Q: What does HSE give for the (001) facet of tetragonal scheelite lutetium orthoniobate (terminated by 2 O, with LuNb beneath, from the bulk band edges)?
A: The ionization energy is 8.60 eV.

Task: estimate the r2SCAN+rVV10 with HSE06 band edges result for an I dopant on a Se site (ISe) in gallium monoselenide (P-6m2, No. 187) (Wyckoff position 2g (0, 0, 0.35), chemical potential limit giving the lowest defect formation energy).
Answer: formation energy in the +1 charge state with the Fermi level at the valence band maximum 0.50 eV, formation energy in the 0 charge state with the Fermi level at the valence band maximum 1.76 eV and formation energy in the -1 charge state with the Fermi level at the valence band maximum 3.08 eV

Task: estimate the r²SCAN result for the (11-3) facet of double perovskite BiNdO6Sr2 (terminated by O (out of 3 O), with 2 O (out of 3 O) and O beneath).
Answer: Δz of surface O (positive away from the slab center) -0.45 Å

Task: estimate the r2SCAN+rVV10 result for the (201) facet of vanadyl molybdate (P4/n, No. 85) (O-terminated, with O (out of VO2), VO (out of VO2) and O beneath).
Answer: energy of occupied surface states above the valence band maximum 0.26 eV and mean tensile surface stress (τ11 + τ22)/2 0.7 N/m

Task: estimate the r²SCAN result for the (010) facet of Fe2La2S5 (Cmc21, No. 36) (FeS2-terminated, with S beneath, from the bulk band edges).
Answer: conduction band minimum below the vacuum level 4.56 eV

Q: What does r²SCAN give for a single palladium impurity atom in dicobalt boride (I4/mcm, No. 140) (remark: it replaces Co)?
A: The dissolution enthalpy under solute-saturated conditions is 1.15 eV, the solute-induced volume change is 5.3 Å³ per solute atom and the solute magnetic moment is 0.2 μ_B.

Task: estimate the r2SCAN+rVV10 with HSE06 band edges result for C on O's site in AgVO3·H2O (Pnma) (site 4c at 0.12 0.25 0.95).
Answer: ε(+1/+2) − Ev 1.31 eV, Ec − ε(+1/+2) 2.02 eV, ε(0/+1) − Ev 1.59 eV, donor ionization energy (0/+1) 1.74 eV, acceptor ionization energy (-1/0) 1.90 eV and Ec − ε(-1/0) 1.44 eV

Q: What does r2SCAN+rVV10 give for CoNb2S2Se4 (C2/m, No. 12)?
A: The monolayer thickness between outermost atomic centers is 3.41 Å, the layer-to-layer distance in the crystal is 6.09 Å and the d_min (interlayer, atom to atom) is 3.54 Å.

Task: estimate the r2SCAN+rVV10 result for the (01-4) facet of F10NbSb (P-1, No. 2) (terminated by 4 F (out of 7 F), with 3 F (out of 7 F) and Nb2Sb2F6 beneath, from the bulk band edges).
Answer: conduction band minimum below the vacuum level 5.48 eV

Q: What does r²SCAN give for the (101) facet of HoMnSi (Pnma, No. 62) (HoSi-terminated, with Ho beneath)?
A: The surface energy per unit area is 1.37 J m⁻².

Q: What does r²SCAN give for the (101) facet of stannite-type copper iron tin selenide (terminated by half a layer of Sn, with Se beneath)?
A: The mean tensile surface stress (τ11 + τ22)/2 is 0.5 N/m.

Task: estimate the r²SCAN result for LaNiO3 (R-3c).
Answer: magnetic moment 0.20 Bohr magnetons per atom

Q: What does r²SCAN give for the (110) facet of CsH3O6P2 (P-1, No. 2) (H-terminated, with O beneath, from the bulk band edges)?
A: The ionization energy is 6.09 eV.

Q: What does r2SCAN+rVV10 give for the (110) facet of Ga2S2Te (I41md, No. 109) (Ga-terminated, with half a layer of S and Te beneath)?
A: The theoretical band gap at the surface is 2.44 eV.

Q: What does r²SCAN give for the (10-1) facet of CuMg2O8V2 (P21/c, No. 14) (O-terminated, with O and O beneath)?
A: The surface energy per unit area is 0.95 J m⁻².

Task: estimate the HSE result for Ni hopping between interstitial positions in cuprite red copper oxide (charge state 0) (remark: At the highest saddle the closed shell isn't the lowest electronic state).
Answer: E_mig for 3D diffusion 0.75 eV